First-principles data

## the gas-phase protolysis Mo((CH3)3CN)2(N(CH3)2)2 + HI → Mo((CH3)3CN)2(N(CH3)2)I + HN(CH3)2
ωB97X-D3(BJ) results
Mo-I distance (new bond, first product): 2.64 Å
Mo–I Mayer bond order in the first product (new bond): 0.97
Hirshfeld charge of Mo in the first product: 0.66 e
interatomic distance R(H-N) of the newly created bond in the second product: 1.01 Å
second-product Mayer bond order for the newly created H–N bond: 0.98

## W(CO)$_6$ adsorbate on the clean (110) face of rutile-structured TiO$_2$, coverage 0.87 per nm², intact
ωB97M-V//r2SCAN+rVV10 results
remark: not checked against measurements; depends on the slab's thickness
ΔE$_{ads}$ (negative means binding): -0.96 eV

## reaction Ta(NH2)Cp2* → Ta(NH2)(Cp)* + (Cp)* on N-terminated ε-TaN(10-11)
rev-vdW-DF2 results
TS Ta···C distance (bond cleavage): 2.66 Å
transition-state imaginary-mode wavenumber with immobile slab atoms, sign dropped: 88 cm-1
Q$_{ads}$^TS (Bader, net): -0.65 e
ΔE$_{ZPE}$‡ for the forward reaction: -0.04 eV

## melt-quenched amorphous InGaZnO$_4$ (quench rate 270 K/ps), O atom (neighbours Ga at 1.80 Å (which has 4 O), Ga at 1.94 Å (4 O), In at 2.11 Å (5 O)), defect-free, quenched sample 6, rearranged to a lower form, 1 eV broadening, energy scale calibrated to ZnO's measured peak
r2SCAN with half a core hole results
remark: such values missed their lab check; a learned potential made the glass
E$_{onset}$ (O K-edge, σ = 0.25 Mb): 532.24 eV
intensity-weighted mean energy of the O K-edge absorption (528–548 eV): 539.17 eV
position of the 1st of 3 absorption peaks at the O K edge: 535.8 eV
O K-edge XAS peak position (peak 2 of 3): 539.3 eV
O K-edge absorption peak energy (3rd of 3 peaks): 545.3 eV

## gaseous Te(SiMe3)2, name: bis(trimethylsilyl)tellurium
binary-encounter-Bethe (BEB) theory on Hartree-Fock orbitals with an ωB97M-V threshold results
remark: this method missed its lab check
peak total electron-impact ionisation cross-section: 29.3 Å²

## cubic yttrium oxide (Ia-3), $\mathrm{Sb_{Y}}$, charge -3, spin 1/2, on the Y site with 6 O at a mean 2.28 Å, about C2 symmetry, nucleus: Y with 6 O at 2.15 to 2.36 Å, 3.67 Å from the atom with the most spin, mean of 2 alike
PBEsol on HSE06 geometries results
remark: this charge is never the stable one
net unpaired spin inside the atomic Voronoi polyhedron: 0.006 electrons

## CH$_3$CH(CH$_3$)OH* → CH$_3$C(CH$_3$)OH* + H* on Ru(0001) already carrying 2.0 × 10¹⁴ CH$_2$CHCHCH$_2$/cm², 1.02 nm² cell
RPBE//rev-vdW-DF2 results
E$_{TS}$(covered) − E$_{TS}$(clean), both relative to the gas phase: 0.49 eV

## the aqueous oxidation of the Si-C bond of Si(OSiH3)2(OH)-CH3 (a cluster model of a low-k organosilicate) by peracetic acid, 3 further explicit waters, etchant at 1 mol/L, multistep oxidation
B3LYP-D4/C-PCM results
remark: this method missed its lab check
Gibbs free energy increase at 25 °C between the two points that define the ωB97M-V barrier: 131.8 kJ/mol

## nickel disilicide (NiSi$_2$) (Fm-3m), Nb in solid solution, rich limits set by the pure elements or spontaneous vacancies, ignoring other compounds
r2SCAN meta-GGA results
remark: not checked against measurements; this route is in doubt
equilibrium interstitial diffusion activation energy Q in the Ni-rich limit, measured from its lowest-energy site: 5.43 eV
equilibrium interstitial diffusion activation energy Q in the Si-rich limit, measured from its lowest-energy site: 5.43 eV

## bare hexagonal La$_2$O$_3$(0001) surface, Cl atom (bonded to Mo, and to La of the surface) of intact adsorbed MoO2Cl2, coverage 0.83 per nm²
r2SCAN on r2SCAN+rVV10 geometries results
ground-state Bader charge of Cl: -0.62 e

## Ni$_2$Al$_3$ (P-3m1), $\mathrm{Ir_{Al}}$, the lowest of the inequivalent sites
RPBE on r2SCAN geometries results
remark: not checked against measurements
Ir impurity formation energy, referenced to bulk Ir and bulk Al: 1.18 eV

## single B atom interacting with a perfect free-standing monolayer of 1H-WS$_2$
rev-vdW-DF2 on r2SCAN+rVV10 geometries results
remark: r2SCAN+rVV10 missed the one such barrier measured; bonds of the sheet break open; partly strain, at r2SCAN+rVV10's lattice constant
ΔE from the free atom to the saddle point for through-sheet diffusion: -1.63 eV

## transition state of the gas-phase ligand exchange Ti(N(CH3)2)2Cl2 + Al(CH3)3 → Ti(N(CH3)2)(CH3)Cl2 + Al(N(CH3)2)(CH3)2, singlet path
ωB97X-D3(BJ) results
forming Al–N bond length: 3.03 Å
MBO of the forming Al–N bond: 0.07

## boron phosphide (BP) (F-43m), in shear on (111) along [-1-12], other stresses relaxed
GGA-PBEsol results
remark: the same calculation in r2SCAN missed its lab check
ideal shear strength τ$_{max}$ (first peak of true stress vs. strain): 36.6 GPa

## formation of Ru(CO)$_3$* and CH$_2$C(CH)CH$_2$* from Ru(CH$_2$C(CH)CH$_2$)(CO)$_3$* on RuAl(110) terminated by both Al and Ru atoms
harmonic transition-state theory on rev-vdW-DF2 results
remark: this method missed its lab check on barriers; a ligand is bound by another atom than usual; the barrier may be far too high, as the path may not begin at the reactant's lowest pose
log10 of the forward rate coefficient in s⁻¹ at 200 °C: 5.6
log10 of the forward rate coefficient in s⁻¹ at 300 °C: 6.9
log10 of the forward rate coefficient in s⁻¹ at 400 °C: 7.9

## a-InGaZnO (In:Ga:Zn = 1:1:2), O atom (of those within 4 Å) whose 1s level changes most at an O vacancy (charge 0)
LAK with a full core hole on r2SCAN geometries results
remark: such values missed their lab check; a learned potential made the glass; some sites may ionize in a larger cell; some sites aren't minima in HSE06; some sites include a lasting rearrangement of the glass
3-site average of the K-shell photoabsorption threshold E$_{th}$ of O in a coordination environment of 1 In, 1 Ga and 1 Zn (0.25 Mb crossing, 1 eV smearing, calibrated to the experimental ZnO peak position): 531.67 eV
7-site average of the K-shell photoabsorption threshold E$_{th}$ of O in a coordination environment of 1 In, 1 Ga and 2 Zn (0.25 Mb crossing, 1 eV smearing, calibrated to the experimental ZnO peak position): 531.93 eV
mean O K-edge leading-edge position at 0.25 Mb for the 3 sites with 1 In and 3 Zn in the first coordination shell (1 eV broadening, calibrated to the experimental ZnO peak position): 531.82 eV
O K-edge XAS centroid (528–548 eV, 1 eV broadening, calibrated to the measured ZnO peak, averaged over 32 sites): 538.47 eV
lowest of 32 site-resolved oxygen K-edge absorption centroids (taken from 528 to 548 eV, spectra broadened by 1 eV and calibrated to the experimental ZnO peak): 537.89 eV
normalized first moment of the O K-edge XAS over 528–548 eV (1 eV broadening, energy axis aligned to the experimental ZnO peak, highest of 32 sites): 538.92 eV

## splitting of surface-bound HfHNF into surface-bound HfHF and one nitrogen adatom on the hafnium/nitrogen-terminated (100) face of HfN
harmonic transition-state theory on rev-vdW-DF2 results
remark: this method missed its lab check on barriers
log10 of the forward rate coefficient in s⁻¹ at 200 °C: -20.2
log10 of the forward rate coefficient in s⁻¹ at 300 °C: -14.4
log10 of the forward rate coefficient in s⁻¹ at 400 °C: -10.4
log₁₀(k_−1/s⁻¹), reverse step, per site with θ = 1 for each reacting adsorbate, T = 300 °C: 7.7

## H-covered diamond(001)-2×1, neutral S atom on C's site, 1.01 nm² cell
r2SCAN+rVV10 results
remark: a carrier lies partly on the slab's underside; the dopant has lost some of that site's bonds
mean S–host bond length d$_{avg}$ at a site in the second atomic layer: 1.81 Å
mean S–host bond length in the third atomic layer (under a dimer row): 1.70 Å

## HCOOH* → COOH* + H* on Ir(111) already carrying 3.9 × 10¹⁴ CO/cm², 1.03 nm² cell
harmonic transition-state theory on optB88-vdW//rev-vdW-DF2 results
remark: the same calculation in rev-vdW-DF2 missed its lab check on clean surfaces' barriers
log10 of the forward rate coefficient in s⁻¹ at 200 °C: 4.3
log10 of the forward rate coefficient in s⁻¹ at 300 °C: 5.8
log10 of the forward rate coefficient in s⁻¹ at 400 °C: 6.8
log₁₀(k_−1/s⁻¹), reverse step, per site with θ = 1 for each reacting adsorbate, T = 300 °C: 2.2

## bare monoclinic HfO2(-111), one impact of a neutral 5 eV Cl atom, incident along the normal, on a line that passes 0.80 Å from O 1.2 Å below the top and 1.59 Å from Hf 1.2 Å below the top, slab at 0 K, depths below the host's highest atom, negative above it
r2SCAN molecular dynamics results
remark: one trajectory, not a mean
instantaneous separation r between the projectile and its nearest neighbour at 83.7 fs: 2.56 Å
instantaneous separation r between the projectile and its nearest neighbour at 104.7 fs: 2.77 Å
instantaneous separation r between the projectile and its nearest neighbour at 146.4 fs: 2.83 Å
instantaneous separation r between the projectile and its nearest neighbour at 211.6 fs: 2.39 Å
instantaneous separation r between the projectile and its nearest neighbour at 322.6 fs: 2.36 Å
instantaneous separation r between the projectile and its nearest neighbour at 406.6 fs: 2.43 Å

## N vacancy with added H near the interface of Si$_3$N$_4$ on the polar faces of GaN, 6.0 Å into the GaN from interface 2, the N face, (000-1), of GaN against Si3N4
TASK results
remark: one site in one model; a metastable level in HSE06; the same calculation in HSE06 missed its lab check
ε(+1/0) − E$_{VBM}$, GaN: 1.50 eV

## a Si dangling bond (backed by three Si) near the interface of HfSiO4 on Si(001), 0.6 Å into the Si from interface 1, the upper (001) face of Si against HfSiO4, total charge 0, reaction: Si-H + H2O → Si-OH + H2
r2SCAN+rVV10 + transition-state theory with a kT/h prefactor results
remark: one path at one site in one model; not checked against measurements
order of magnitude, log10(k/s⁻¹), of the forward rate with zero-point vibrational energy correction at 125 °C: -11.0
order of magnitude, log10(k/s⁻¹), of the forward rate with zero-point vibrational energy correction at 400 °C: -1.0
log10(k$_{rev}$/s⁻¹) with zero-point energy correction at 125 °C: -4.8
log10(k$_{rev}$/s⁻¹) with zero-point energy correction at 400 °C: 2.7

## baddeleyite (zirconia), $\mathrm{Ir_{Zr}}$, net spin 1 μB at charge -2 and 0 μB at charge -3
HSE06 hybrid DFT results
remark: one charge is never the lowest (negative U); the host also self-traps holes; such values missed their lab check
emission linewidth at 0 K for hole capture by the -3 charge state: 0.48 eV

## AlF$_3$/α-AlF$_3$(01-12) with one AlF$_3$ unit added, added Al atom (originally bonded to 5 F) carrying 3 CH3COO (the surface has 3 F fewer), 1.92 nm² cell
r2SCAN+rVV10 results
remark: a state is an ion pair, not a neutral adsorbed molecule; a state may be metastable
Bader charge of the Al atom: 2.61 e
total Bader charge on the ligands: -2.52 e
outward displacement Δz of the aluminum atom: 1.94 Å
number of unbroken bonds between the Al atom and the surface: 0